Calculated properties

Sn8Se5STe2 (space group F222), on the lattice of Pb8Se5STe2 | r2SCAN | mean distance to the nearest neighbour 2.961 Å | mean distance from the Sn site to its 6 nearest neighbours 3.130 Å
Mg$_3$Y$_3$RhCuZn (space group P$\bar{6}$2c, #190) | PET-OMat-S (machine-learned potential) | volume 22 Å³ per atom
MgCdSe$_2$ (space group P$\bar{4}$m2, #115) | SevenNet-0 (machine-learned potential) | shear modulus (Hill average) 15.87 GPa | Young's modulus (Hill average) 42.57 GPa | elastic constant C11 71.55 GPa | elastic constant C12 26.68 GPa | elastic constant C13 38.18 GPa | elastic constant C33 54.20 GPa
Ga$_4$AlAs$_3$Sb$_2$ (space group Imm2, #44), biaxially strained by +1.5% in the (100) plane | HSE06 | lattice constant a 4.117 Å | lattice constant b 4.215 Å | lattice constant c 29.65 Å | density 4.997 g/cm³ | mean distance to the nearest neighbour 2.538 Å | shortest distance from Sb to its first shell of neighbours 2.622 Å
LaPtGa$_2$ (space group Cmcm, #63) | r2SCAN | volume 21 Å³ per atom
Au$_9$ZnGa$_2$ (space group P4/mmm, #123) | mTASK | density of states within about 0.4 eV of the Fermi level 0.317 states/eV per atom
AlSeF (space group P$\bar{1}$, #2) | DD-RSH-CAM | computed band gap 5.0 eV
Ti$_2$TaIr (space group P4$_2$/mmc, #131) | r2SCAN | density 12.08 g/cm³ | mean distance to the nearest neighbour 2.594 Å | lattice constant a 5.024 Å | lattice constant c 5.108 Å | shortest distance from Ir to another atom 2.810 Å
Ba$_3$ZnAs$_2$O (space group P4/mmm, #123) | LDA | mean electron effective mass 0.20 electron masses
MnPtCuAl (space group F$\bar{4}$3m, #216), up-up-down-down magnetic structure | LDA | net magnetic moment 0.0 μB per atom
Mg3GaSn4 (space group Pmmm), -0.5% biaxial strain in the (001) plane | r2SCAN | longest distance from Ga to its first shell of neighbours 3.236 Å
Mo6CoMn2Ni3 (space group P4mm) | PET-OMat-S (machine-learned potential) (remark: without LO-TO splitting) | highest zone-center phonon frequency 274 cm⁻¹
EuCo$_4$P$_3$ (space group P4/mmm, #123) | SevenNet-0 (machine-learned potential) | volume 14 Å³ per atom
Sc$_4$ZnAuAg$_6$ (space group I4mm, #107) | PET-OMat-S (machine-learned potential) | shear modulus (Hill average) 35.56 GPa | Young's modulus (Hill average) 94.07 GPa | elastic constant C11 167.2 GPa | elastic constant C12 27.31 GPa | elastic constant C13 63.46 GPa | elastic constant C33 155.9 GPa
Hf2Zr2C3O (space group R-3m) | r2SCAN | formation energy -1.6 eV per atom
V$_6$N (space group P$\bar{3}$1m, #162), using the Mn$_6$N cell parameters | PBEsol | density of states within about 0.2 eV of the Fermi level 1.244 states/eV per atom
Hf$_2$ZrSnS$_8$ (space group P2/m, #10) | SevenNet-l3i5+D3(BJ) (machine-learned potential) | volume 22 Å³ per atom
CdHg$_3$S$_4$ (space group R3m, #160), [11$\bar{2}$0] axis strained uniaxially by -2.4% | GAM | energy relative to the unstrained cell 2.530 meV/atom | uniaxial stress, positive in tension -1.101 GPa
Hf6ZrTiP2 (space group P4/mmm) | r2SCAN+D3(BJ) | formation energy -0.2 eV per atom
C$_8$H$_4$N$_2$ (space group P2$_1$/c, #14), at 4.5 gigapascals | HSE06+D3 | computed band gap 3.7 eV
Au$_6$BBi$_2$ (space group Fm$\bar{3}$m, #225) | LDA | computed band gap 0.0 eV
WGe$_2$ (space group I4/mmm, #139) | LDA | density of states within about 0.2 eV of the Fermi level 0.290 states/eV per atom | mean Fermi velocity 4.621 10⁵ m/s
Co$_2$Cu$_3$Au$_3$ (space group P2/m, #10) | EAM (force field) | lowest optical phonon at the zone centre (negative if imaginary) 42.89 cm⁻¹
FeCoNi$_5$ (space group R3m, #160) | EAM (force field) | volume 11 Å³ per atom
ScMnGe (space group Pnma, #62) | r2SCAN (remark: not the ground state) | formation energy -0.7 eV per atom
MgHg6Se5Te2 (space group R3m) | PET-OMat-S (machine-learned potential) (remark: without LO-TO splitting) | highest zone-center phonon frequency 286 cm⁻¹
BaCa$_2$CuSnSiO$_8$ (space group P3, #143) | r2SCAN | density of states within about 0.4 eV of the Fermi level 0.189 states/eV per atom | spin polarisation near the Fermi level -99.98 % | largest spin moment on one atom 0.697 μB
MnGe$_2$O$_5$ (space group P$\bar{1}$, #2), using the HgGe$_2$O$_5$ cell parameters | r2SCAN | net magnetic moment 0.6 μB per atom
La4ZnCdAs8 (space group I-42m), +1% uniaxial strain along [100] | r2SCAN | density of states within about 0.4 eV of the Fermi level 0.240 states/eV per atom | energy relative to the unstrained cell 0.946 meV/atom | uniaxial stress, positive in tension 1.220 GPa
Cr$_6$N (space group P$\bar{3}$1m, #162) | HSE06 | computed band gap 0.0 eV
Ta$_2$NbAsO$_{10}$ (space group Cm, #8) | PBEsol | computed band gap 2.3 eV
Fe$_3$Mn$_2$Pt$_4$Ni$_3$ (space group P2/m, #10) | PBEsol (remark: doubtful) | volume 13 Å³ per atom